DFT results

[PET-MAD-S 1.6 (machine-learned potential)] MgHf3C in No. 221: shear modulus (VRH average) = 84.88 GPa, VRH-averaged elastic modulus E = 206.5 GPa, C11 = 247.9 GPa, C12 = 58.05 GPa, C44 = 78.77 GPa, Poisson's ratio (Voigt–Reuss–Hill average) = 0.216
[r²SCAN] Ga3BN4 in No. 215: shear modulus (VRH average) = 146.8 GPa, VRH-averaged elastic modulus E = 363.3 GPa, max. Γ phonon freq. (computed cell) = 748.4 1/cm, energy of mixing ΔE_mix (reference states: BN and GaN, both in space group F-43m) = 205.3 meV atom⁻¹, Poisson's ratio (Voigt–Reuss–Hill average) = 0.237, empirically predicted hardness H_V = 22.17 GPa
[MACE-MPA-0 (machine-learned potential)] Cu2HgSnTe3Se in No. 8: shear modulus (VRH average) = 15.61 GPa, VRH-averaged elastic modulus E = 41.68 GPa, max. Γ phonon freq. (computed cell) = 180.8 1/cm, energy of mixing ΔE_mix (reference states: Cu2HgSnTe4 and Cu2HgSnSe4, both in space group I-42m) = 2.209 meV atom⁻¹, Poisson's ratio (Voigt–Reuss–Hill average) = 0.335, longitudinal acoustic velocity (polycrystalline average) = 3.158 km/s
[PBEsol] Ga3BAs2Sb2 in Pmm2: shear modulus (VRH average) = 38.61 GPa, VRH-averaged elastic modulus E = 97.42 GPa, Poisson's ratio (Voigt–Reuss–Hill average) = 0.262, empirically predicted hardness H_V = 5.830 GPa, longitudinal acoustic velocity (polycrystalline average) = 4.638 km/s, v_t (polycrystal) = 2.635 km/s
[PET-OMat-S (machine-learned potential)] Sr2CdBiSb in No. 36: shear modulus (VRH average) = 16.16 GPa, VRH-averaged elastic modulus E = 40.45 GPa, Poisson's ratio (Voigt–Reuss–Hill average) = 0.252, longitudinal acoustic velocity (polycrystalline average) = 2.893 km/s, v_t (polycrystal) = 1.666 km/s, θ_D from elastic constants = 167.9 K
[PET-OMat-S+D3(BJ) (machine-learned potential)] RbMgSb in No. 129: shear modulus (VRH average) = 13.54 GPa, VRH-averaged elastic modulus E = 34.08 GPa, C11 = 51.89 GPa, C12 = 8.77 GPa, C13 = 14.09 GPa, C33 = 35.55 GPa
[PET-OMat-S (machine-learned potential)] Y2PtAu in No. 123: shear modulus (VRH average) = 28.65 GPa, VRH-averaged elastic modulus E = 77.92 GPa, C11 = 120.9 GPa, C12 = 77.65 GPa, C13 = 77.54 GPa, C33 = 127.5 GPa
[PET-OMAD-S (machine-learned potential)] SrMg5P4 in No. 164: shear modulus (VRH average) = 31.79 GPa, VRH-averaged elastic modulus E = 80.55 GPa, C11 = 105.2 GPa, C12 = 48.88 GPa, C13 = 29.74 GPa, C33 = 94.75 GPa
[MACE-MPA-0 (machine-learned potential)] Ti4V4C3N in No. 107: shear modulus (VRH average) = 128.8 GPa, VRH-averaged elastic modulus E = 326.3 GPa, C11 = 460.2 GPa, C12 = 141.0 GPa, C13 = 135.2 GPa, C33 = 365.7 GPa
[MACE-MPA-0 (machine-learned potential)] Hg2Mg3ZnS6 in No. 8: shear modulus (VRH average) = 18.81 GPa, VRH-averaged elastic modulus E = 50.72 GPa, max. Γ phonon freq. (computed cell) = 329.7 1/cm, energy of mixing ΔE_mix (reference states: HgZn2S3 and HgMg2S3, both in space group R3m) = 2.652 meV atom⁻¹, Poisson's ratio (Voigt–Reuss–Hill average) = 0.348, longitudinal acoustic velocity (polycrystalline average) = 4.370 km/s
[SevenNet-l3i5 (machine-learned potential)] Zr4Fe4AlGa in No. 12: shear modulus (VRH average) = 27.91 GPa, VRH-averaged elastic modulus E = 78.16 GPa, max. Γ phonon freq. (computed cell) = 323.5 1/cm, energy of mixing ΔE_mix (reference states: Zr2Fe2Al and Zr2Fe2Ga, both in space group Immm) = -2.237 meV atom⁻¹, Poisson's ratio (Voigt–Reuss–Hill average) = 0.400, longitudinal acoustic velocity (polycrystalline average) = 4.881 km/s
[MACE-MPA-0 (machine-learned potential)] Sr2SiO4 in No. 70: shear modulus (VRH average) = 35.02 GPa, VRH-averaged elastic modulus E = 92.21 GPa, Poisson's ratio (Voigt–Reuss–Hill average) = 0.316, longitudinal acoustic velocity (polycrystalline average) = 5.682 km/s, v_t (polycrystal) = 2.945 km/s, θ_D from elastic constants = 391.9 K
[HSE06] Ca2Cu2AsSb in P-6m2: shear modulus (VRH average) = 40.85 GPa, VRH-averaged elastic modulus E = 99.70 GPa, C11 = 150.6 GPa, C12 = 46.22 GPa, C13 = 25.42 GPa, C33 = 76.10 GPa
[MACE-MPA-0 (machine-learned potential)] CaCoSn in P4/nmm: shear modulus (VRH average) = 25.22 GPa, VRH-averaged elastic modulus E = 63.70 GPa, C11 = 88.13 GPa, C12 = 24.79 GPa, C13 = 26.52 GPa, C33 = 72.48 GPa
[PET-MAD-S 1.6 (machine-learned potential)] K2CaCdSb2 in No. 115: shear modulus (VRH average) = 13.67 GPa, VRH-averaged elastic modulus E = 34.00 GPa, C11 = 47.29 GPa, C12 = 6.80 GPa, C13 = 13.74 GPa, C33 = 35.68 GPa
[r²SCAN] La2CaSnO6 in No. 148: shear modulus (VRH average) = 55.95 GPa, VRH-averaged elastic modulus E = 143.8 GPa, C11 = 223.3 GPa, C12 = 98.60 GPa, C13 = 51.69 GPa
[PET-OMAD-S (machine-learned potential)] NaScAg2Cl6 in No. 146: shear modulus (VRH average) = 8.67 GPa, VRH-averaged elastic modulus E = 23.93 GPa, C11 = 47.36 GPa, C12 = 29.43 GPa, C13 = 26.60 GPa, C33 = 42.15 GPa
[PBEsol] Hg2Zn5S4Se3 in No. 160: shear modulus (VRH average) = 24.54 GPa, VRH-averaged elastic modulus E = 65.41 GPa, C11 = 95.19 GPa, C12 = 48.68 GPa, C13 = 44.12 GPa, C33 = 126.7 GPa
[PET-OMAD-S (machine-learned potential)] Ca2AgAl7 in No. 99: shear modulus (VRH average) = 30.96 GPa, VRH-averaged elastic modulus E = 79.33 GPa, C11 = 87.49 GPa, C12 = 42.96 GPa, C13 = 41.89 GPa, C33 = 120.8 GPa
[PET-OMat-S (machine-learned potential)] CdAlPSe in No. 160: shear modulus (VRH average) = 29.06 GPa, VRH-averaged elastic modulus E = 75.15 GPa, C11 = 99.81 GPa, C12 = 37.75 GPa, C13 = 36.49 GPa, C33 = 126.0 GPa
[PBEsol] ZnGa2SeS3 in No. 8: shear modulus (VRH average) = 29.14 GPa, VRH-averaged elastic modulus E = 72.95 GPa, max. Γ phonon freq. (computed cell) = 348.6 1/cm, energy of mixing ΔE_mix (reference states: ZnGa2Se4 and ZnGa2S4, both in space group I-42m) = 3.778 meV atom⁻¹, Poisson's ratio (Voigt–Reuss–Hill average) = 0.252, longitudinal acoustic velocity (polycrystalline average) = 4.529 km/s
[rVV10] AgGaP2Se6 in No. 5: shear modulus (VRH average) = 13.35 GPa, VRH-averaged elastic modulus E = 34.91 GPa, max. Γ phonon freq. (computed cell) = 416.8 1/cm, Poisson's ratio (Voigt–Reuss–Hill average) = 0.307
[PBEsol] In2PSb in No. 160: shear modulus (VRH average) = 23.72 GPa, VRH-averaged elastic modulus E = 61.68 GPa, C11 = 86.30 GPa, C12 = 35.81 GPa, C13 = 30.36 GPa, C33 = 97.90 GPa
[PET-OMAD-S (machine-learned potential)] ZrTa2Ru in No. 99: shear modulus (VRH average) = 62.31 GPa, VRH-averaged elastic modulus E = 167.0 GPa, C11 = 263.3 GPa, C12 = 155.4 GPa, C13 = 125.0 GPa, C33 = 238.3 GPa
[PET-MAD-S 1.6 (machine-learned potential)] KRhSSe in No. 160: shear modulus (VRH average) = 33.23 GPa, VRH-averaged elastic modulus E = 84.55 GPa, C11 = 118.5 GPa, C12 = 45.62 GPa, C13 = 34.77 GPa, C33 = 94.56 GPa
[SevenNet-0 (machine-learned potential)] TaNbC in P31m: shear modulus (VRH average) = 60.44 GPa, VRH-averaged elastic modulus E = 169.0 GPa, C11 = 352.0 GPa, C12 = 236.4 GPa, C13 = 236.2 GPa, C33 = 353.4 GPa
[WC] Na3F2Cl in No. 164: shear modulus (VRH average) = 20.38 GPa, VRH-averaged elastic modulus E = 50.78 GPa, C11 = 59.15 GPa, C12 = 22.85 GPa, C13 = 19.76 GPa
[CAM-B3LYP] SnZrI4Cl2 in No. 2: shear modulus (VRH average) = 7.59 GPa, VRH-averaged elastic modulus E = 18.36 GPa, max. Γ phonon freq. (computed cell) = 270.9 1/cm, energy of mixing ΔE_mix (reference states: SnZrCl6 and SnZrI6, both in space group R-3) = 13.75 meV atom⁻¹, Poisson's ratio (Voigt–Reuss–Hill average) = 0.210, longitudinal acoustic velocity (polycrystalline average) = 2.261 km/s
[PET-OMat-S (machine-learned potential)] Zr3CoNi2Si3 in P-62m: shear modulus (VRH average) = 79.16 GPa, VRH-averaged elastic modulus E = 202.9 GPa, C11 = 244.9 GPa, C12 = 84.18 GPa, C13 = 125.0 GPa, C33 = 237.3 GPa
[PET-OMat-S (machine-learned potential)] In2AlGaB2P6 in No. 1: shear modulus (VRH average) = 52.39 GPa, VRH-averaged elastic modulus E = 130.9 GPa, max. Γ phonon freq. (computed cell) = 682.1 1/cm, energy of mixing ΔE_mix (reference states: InGaBP3 and InAlBP3, both in space group Cm) = -0.326 meV atom⁻¹, Poisson's ratio (Voigt–Reuss–Hill average) = 0.250, empirically predicted hardness H_V = 7.910 GPa
[PBEsol] SrCu2SiS4 in No. 121: shear modulus (VRH average) = 21.72 GPa, VRH-averaged elastic modulus E = 58.70 GPa, C11 = 118.3 GPa, C12 = 77.88 GPa, C13 = 58.37 GPa
[PET-OMAD-S (machine-learned potential)] LaAu4Zn in No. 216: shear modulus (VRH average) = 17.04 GPa, VRH-averaged elastic modulus E = 48.62 GPa, C11 = 125.6 GPa, C12 = 102.4 GPa, C44 = 22.02 GPa, Poisson's ratio (Voigt–Reuss–Hill average) = 0.426